Simulation summary

gaseous Pt(PF3), name: (trifluorophosphine)platinum by r2SCAN-D4//ωB97X-D3(BJ) (remark: not checked against measurements) → vertical IP 9.10 eV, AIE 8.83 eV, vertical electron affinity EA_v 1.20 eV, adiabatic electron affinity 1.42 eV, VDE of the anion 1.59 eV
gaseous AlBr2I, name: dibromoiodoaluminium by CCSD(T)//ωB97X-D3(BJ) → vertical IP 10.14 eV, AIE 9.88 eV
gaseous 1-C4H8, name: 1-butene by r2SCAN-D4//ωB97X-D3(BJ) (remark: this method's mean absolute error is over its lab check's limit) → vertical IP 9.52 eV
gaseous CrOBr2, name: dibromooxochromium by ωB97M-V//ωB97X-D3(BJ) (remark: not checked against measurements; spin-contaminated) → vertical IP 10.41 eV, AIE 10.35 eV, VDE of the anion 3.58 eV